| Compound | Symmetry | System | Functional | Remark | Result |
|---|---|---|---|---|---|
| gaseous TaCl2⁻ | - | triplet, anion of: tantalum dichloride | ωB97X-D3(BJ) | a ground state's spin is unsure | charge on the Ta atom from Hirshfeld population analysis (HPA) -0.34 e; Hirshfeld (stockholder) charge of each Cl atom -0.33 e; Hirshfeld spin on Ta 1.98; Hirshfeld ρs per Cl atom 0.01 |
| Si–N bond cleavage in the silicon nitride cluster model Si(NH2)2F-NHSiH3 by HF with acetic acid in aqueous solution | - | with 3 extra water molecules treated explicitly, 1 mol L⁻¹ preassembled etchant, via an associative pathway | ωB97M-V/SMD//B3LYP-D4 | this method missed its lab check | ΔEel(separated reactants → reactant complex) -59.1 kJ mol⁻¹; electronic energy of transition state 1 (silicon–fluorine bond formation) referenced to the infinitely separated reactants -53.9 kJ mol⁻¹; electronic energy of formation of the first intermediate (adduct) from the isolated reactants -131.3 kJ mol⁻¹; electronic energy of the hydrogen-transfer transition state (TS2) referenced to the infinitely separated reactants -114.5 kJ mol⁻¹; electronic energy of the second intermediate (adduct) relative to the isolated reactants -129.9 kJ mol⁻¹; E_elec of the Si–O bond-forming transition state TS3 relative to the sum of the isolated reactant energies -117.5 kJ mol⁻¹ |
| TiSi | Pnma | - | PBEsol on rescaled r2SCAN geometries | - | DOS_bulk(EF) 0.261 states/(eV atom) |
| HfO2 in the orthorhombic Pbcn structure with 12.5% Al and 12.5% Nb substitution on the cation sublattice | - | relaxed lattice parameters and positions (zero stress), one Hf24Al4Nb4O64 SQS, no configurational averaging | HSE06 on r2SCAN+rVV10 geometries | not checked against measurements | HOMO energy relative to the polar Pca2_1 phase, anion-aligned -0.24 eV; CBM relative to the polar Pca21 phase's CBM, anion-aligned -0.01 eV |
| Ir thermal ALD on Ir(211) with CpIr(cod) as precursor and N2H4 as co-reactant | - | doses: 10 Pa for 2 s then 100 Pa for 10 s, with 5 s purges, cod: 1,5-cyclooctadiene | a mean-field microkinetic model on optB88-vdW//rev-vdW-DF2 (worse than guessing on published processes) | this model missed its lab check; every site acts as a step edge in the model; the model has no sink for the precursor's carbon, so any that stays limits growth; no sign that the precursor is stable | high-temperature end of the ALD window for a scan from 50 to 400 °C 400 °C |
| gas-phase dissociative ionization e⁻ + CF2=CH → CF2 + CH⁺ + 2 e⁻ | - | parent molecule: 2,2-difluorovinyl radical | CCSD(T)//ωB97X-D3(BJ) | not checked against measurements | thermodynamic threshold energy at 0 K 15.38 eV |
| Ge–O bond cleavage in Ge(OH)3-OGeH3 (a cluster model of GeO2) by H3PO4 in aqueous solution | - | 3 additional explicit water molecules, 1 M etchant, associative mechanism | r2SCAN-D4/SMD//B3LYP-D4 | this method missed its lab check | free energy of the pre-reaction complex with respect to the isolated reactants at 25 °C 9.0 kJ mol⁻¹; first transition-state free energy referenced to the reactants at infinite separation (germanium–oxygen bond formation, 25 °C) 21.4 kJ mol⁻¹; free energy of intermediate 1 (adduct) at 25 °C with respect to the separated reactants 10.4 kJ mol⁻¹; relative free energy of the second transition structure (H transfer) at 25 °C, with the sum of the isolated reactants set to zero 11.7 kJ mol⁻¹; Gibbs free energy of the second intermediate (adduct) relative to the separated reactants at 25 °C 18.5 kJ mol⁻¹; G_rel of the 3rd TS (Ge-O bond-breaking step, T = 25 °C, zero at isolated reactants) 28.8 kJ mol⁻¹ |
| bare Cu(111) | - | ordered monolayer of the carboxylic acid C7HF5O2 (R-COOH → RCOO* + ½ H2, R = pentafluorophenyl), 2.6 molecules per nm², 1 per cell | rev-vdW-DF2 | - | mean count of surface attachment bonds 2 per molecule; avg. bond length, adsorbate O to substrate Cu 2.01 Å |
| alpha-quartz SiO2 | P3221 | As on Si's site next to B on Si's site, charge +1, spin 1/2, about C1 symmetry, nucleus: O with 1 B at 1.45 Å and 1 Si at 1.65 Å, 2.2 Å from the atom with the most spin | HSE06 | HSE06, which gave the structure, may spread the hole too far | isotropic ¹⁷O hyperfine constant A_iso -30.8 MHz; b(¹⁷O) in A∥ = a + 2b -64.2 MHz; ¹⁷O quadrupolar coupling constant CQ 8.43 MHz; η 0.39; Voronoi atomic spin population ρ 0.384 electrons; Ns↑ − Ns↓ in the atom's PAW sphere 0.007 electrons |
| initially clean w-ZnO(10-10) after exchanging 4.5 O per nm² for 2 Cl each | - | in-plane supercell area: 1.34 nm2 | r2SCAN+rVV10 | a rebuilt layer, which a real surface needn't reach | energy of the slab's highest occupied electronic state, with the vacuum level at zero -6.52 eV; LUMO level of the slab relative to vacuum -5.22 eV |
| the aqueous cleavage of the Si-O bond of Si(CH3)2(CH2OC(O)(C(CH3)(=CH2)))-OCH2CH3 by OH⁻ | - | 3 further explicit waters, etchant at 1 mol/L, associative path | LC-ωPBE-D3(BJ)/SMD//B3LYP-D4 | this method missed its lab check | free energy of the pre-reaction complex with respect to the isolated reactants at 25 °C 35.1 kJ mol⁻¹; relative Gibbs energy of TS1 (Si-O bond forming and H transfer, 25 °C, separated reactants taken as zero) 64.2 kJ mol⁻¹; relative Gibbs energy of the intermediate adduct (25 °C, separated reactants taken as zero) 55.6 kJ mol⁻¹; Gibbs energy of the Si–O cleavage transition state (TS2) at 25 °C measured from the reactants at infinite separation 66.7 kJ mol⁻¹; free energy of the product complex with respect to the isolated reactants at 25 °C 3.0 kJ mol⁻¹ |
| dissociative electron ionisation of an isolated PH2(SH) molecule giving neutral PH(SH), H⁺ and 2 outgoing electrons | - | - | CCSD(T)//ωB97X-D3(BJ) | not checked against measurements | thermodynamic threshold energy at 0 K 16.78 eV |
| bare CoSi2(111) slab whose topmost trilayer is Si–Co–Si | - | C atom (bonded to H and 2 C; one of 2 alike) of intact adsorbed pyrrole, θ = 0.91 nm⁻² | r2SCAN ΔSCF on r2SCAN+rVV10 geometries | its lab check passed, but had no case like this | C 1s core-level binding energy relative to EF (calibrated against one experimental peak) 284.45 eV |
| non-crystalline RuO2 skin on Ru(0001) carrying 3.8 OH groups per nm² (native oxide of ruthenium, modelled) | - | reaction H2 → H* + H*, 1.57 nm² supercell, gas pressure 10 Pa | transition-state theory on rev-vdW-DF2//r2SCAN+rVV10 | r2SCAN+rVV10 missed its lab check on barriers; its electronic state is in doubt; one patch of a glass that a learned potential made; with estimated vibrations | log10 of the rate constant from the adsorbed state in s⁻¹ at 250 °C 13.0 |
| monoclinic calcium platinum germanide (Ca2Pt2Ge) | C2/c, no. 15 | relaxed using the r2SCAN functional, b the shortest axis and a the longest | LAK + Boltzmann transport with a constant mean free path | not checked against measurements | transverse orbital magnetoresistance ratio averaged over three axes for field times mean free path of 100 T nm 1.9 %; transverse orbital magnetoresistance ratio averaged over three axes for field times mean free path of 1000 T nm 52 %; three-axis-averaged longitudinal orbital magnetoresistance at Bλ = 100 T·nm 1.2 %; three-axis-averaged longitudinal orbital magnetoresistance at Bλ = 1000 T·nm 31 % |
| bare W(110) slab | - | reaction AlMe2(OiPr) → AlMe(OiPr)* + Me* (AlMe2(OiPr) = isopropoxodimethylaluminium) at a full inhibitor layer of acetylacetone (enol) (bound by Hacac → C5H7O2* + ½ H2; 2.7 per nm²), 1.48 nm² periodic slab model | r2SCAN+rVV10 | not checked against measurements | final-state energy with products adsorbed, relative to reactants at infinite separation -0.22 eV |
| aluminum nitride (AlN) | - | Ru_Al defect, total magnetic moment 1 μB for q = +2 and 0 μB for q = +1 | HSE06 | such values missed their lab check | emission FWHM at 0 K for electron capture in charge state +2 0.53 eV |
| hexagonal beryllium oxide (BeO) | P63mc, no. 186 | (0001) intrinsic stacking fault with ...ABABCBCB... stacking, in-plane biaxial strain of −2% (negative = compressive) | HSE06 on r2SCAN geometries | not checked against measurements | fault energy per unit area 31.5 mJ/m² |
| amorphous In-Ga oxide (In:Ga = 3:1) | - | O atom (neighbours In at 2.00 Å (which has 5 O), In at 2.03 Å (5 O), In at 2.24 Å (6 O), In at 2.62 Å (6 O); 2.72 Å from the defect) at an O vacancy holding one H (charge +1; as H on metal; the missing O was bonded to 3 In; nearest metals In at 2.0 Å, In at 2.1 Å, In at 2.2 Å, In at 3.7 Å and In at 3.7 Å) | HSE06 ΔSCF on r2SCAN geometries | not checked against measurements; a learned potential made the glass; without the cell's charged background, about 0.2 eV higher per unit of positive charge | O 1s core-level shift (CLS) from the mean O binding energy in the pristine film -0.31 eV |
| InGaZnO4 in a low-density amorphous state at 5.24 g/cm³ | - | Ga atom (neighbours O at 1.91, 1.92, 1.95 and 2.12 Å; H at 1.57 Å; nearest metal Zn at 2.89 Å; 1.57 Å from the defect) at an O vacancy holding one H (charge -1; as H on metal; the missing O was bonded to 2 Ga and 1 Zn; nearest metals Zn at 1.5 Å, Ga at 1.7 Å, Ga at 2.1 Å, In at 3.3 Å and In at 3.8 Å) | r2SCAN | not checked against measurements; a learned potential made the glass; metals trap two of the electrons, and in HSE06 such forms are almost never as stable as charge +1; without the cell's charged background, about 0.2 eV higher per unit of positive charge; with the core hole its sign may differ | initial-state Ga 1s binding energy relative to the average for gallium in the defect-free film -0.16 eV; ΔEB(Ga 1s, initial state) with respect to the same site in the defect-free cell -0.46 eV |
| gas-phase reaction Y(EtCp)3 + HF → Y(EtCp)2F + EtCpH | - | - | r2SCAN-D4//PBE0-D3(BJ) | not checked against measurements | ΔH_rxn at 298 K -59.3 kJ mol⁻¹ |
| amorphous indium gallium zinc oxide with an atomic ratio of In:Ga:Zn = 4:2:3 | - | Ga atom (bonded to 5 O; 3.64 Å from the defect) at interstitial H (charge -1; as a hydroxyl; nearest metals Zn at 2.5 Å, In at 2.7 Å, In at 2.7 Å, In at 2.9 Å and Ga at 3.1 Å) | r2SCAN | such values missed their lab check; a learned potential made the glass; it may ionize in a larger cell; metals trap two of the electrons, and in HSE06 such forms are almost never as stable as charge +1; the sign means little, as η is near 1 | C_Q(⁷¹Ga) -11.5 MHz; quadrupole asymmetry parameter η 0.94 |
| F-substituted anatase TiO2 with 4 F on the O sublattice and 1 vacancy on the Ti sublattice per 16 f.u. | - | stress-free C2 structure, lowest-energy arrangement identified, parent anatase axes, a ≤ b | LDA | the same calculation in PBEsol on the r2SCAN+rVV10 structure missed its lab check | high-frequency dielectric constant along a 6.16; ion-clamped dielectric constant along b 6.16; cc component of the high-frequency dielectric tensor ε∞ 5.75 |
| β-Si3N4(0001) with 6.0 OH and 6.0 NH per nm² | - | ordered monolayer of the silanetriol C18H40O3Si (O-H* + R-Si(OH)3 → O-Si(OH)2R* + H2O, R = octadecyl) | rev-vdW-DF2 | not checked against measurements; the silanes aren't cross-linked; a small difference, which magnifies errors | differential reaction energy per molecule from 2.00 to 4.00 molecules/nm² (negative = favorable) -1.5 eV |
| clean AlAs(110) | - | band of the rock of CH3 bonded to C (the 2nd highest in wavenumber of 3 such; 2 modes per cell) at the reacting site after the step AsH2C(CH3)3(g) → AsHC(CH3)3* + H* (at two bonded surface atoms (bare Al and bare As)), slab model with a cell area of 1.4 nm² | rev-vdW-DF2 | not checked against measurements; the product may have lower forms | absolute IR intensity A per cell (E-field perpendicular to the surface) 0.8 km/mol |
| non-crystalline Ga2O3 | - | O atom (bonded to 3 Ga at 1.82 to 1.98 Å) (the lower in coupling of 2 such), defect-free, melt-quenched sample 4 | r2SCAN | such values missed their lab check; a learned potential made the glass | ¹⁷O QCC (C_Q) -5.81 MHz; quadrupole asymmetry parameter η 0.57 |
| aqueous half-reaction [Cr(OH)(H2O)5]²⁺ + H⁺ + e⁻ ⇌ [Cr(H2O)6]²⁺ | - | - | ωB97M-V/SMD//B3LYP-D4 with no outer waters | this method missed its lab check; the method's mean absolute error on like measurements is 0.49 V | standard potential E° vs. SHE 0.22 V |
| tetragonal lanthanum platinum germanide (LaPtGe) | I41md, no. 109 | relaxed using the r2SCAN functional | LAK | - | ⟨vF⟩ 4.34 ×10⁵ m/s |
| freestanding (010) film of orthorhombic TiO2 (brookite, space group Pbca) with a thickness of 3 cation layers | - | clean slab, indexed to a 9.2 × 5.4 × 5.1 Å bulk cell | HSE06 on r2SCAN+rVV10 geometries | this method missed its lab check; the k-mesh can miss a band edge | mean bulk-based ionization potential (IP) of the top and bottom surfaces 8.03 eV |
| CH3NCH* dissociation to CH2NCH* + H* on Si-terminated IrSi(011) (cell axes ordered b < a < c) | - | - | optB88-vdW//rev-vdW-DF2 | not checked against measurements | reaction energy for separately adsorbed reactants and products 0.77 eV |
| gallium nitride (GaN) | - | Ga_N defect, charge 0, spin 1, about C3v symmetry, nucleus: Ga with 3 N at 1.92 to 1.94 Å and 1 Ga at 2.30 Å, 2.3 Å from the atom with the most spin, mean of 3 alike | DD-PBE0 on HSE06 geometries | the isotropic part lacks core polarization | gallium-69 contact hyperfine constant 251 MHz; dipolar hyperfine coupling T(⁶⁹Ga) (A∥ = A_iso + 2T) 34.3 MHz |
| individual Rh atom on an uncovered TaC(100) substrate | - | - | rev-vdW-DF2 | the same calculation in r2SCAN+rVV10 missed its lab check on barriers | hopping barrier along the easiest diffusion direction 0.364 eV |